Compound & Symmetry & System & Theory & Remark & ⁶⁹Ga A-tensor eigenvalue of least magnitude [MHz] & Intermediate-magnitude principal value of the ⁶⁹Ga hyperfine tensor [MHz] & ⁶⁹Ga principal hyperfine coupling constant (largest in magnitude) [MHz] \\
\hline
wurtzite GaN & P63mc & Al on Ga's site next to Fe on Ga's site, charge 0, spin 5/2, about C1 symmetry, nucleus: Ga with 4 N at 1.94 to 1.96 Å, 3.17 Å from the atom with the most spin & hybrid DFT (HSE06) & the isotropic part lacks core polarization & 4.81 & 5.54 & 7.99 \\